{"compound": "ordered Zr₀.₅Ti₀.₅FeH", "space_group": "C2/m", "method": "PBEsol", "calculated bandgap [eV]": 0.0}
{"compound": "BaTiH₄ (112̄0) surface", "space_group": "R3̄m", "system": "6.9 Å thick", "method": "r2SCAN", "work function [eV]": 1.5}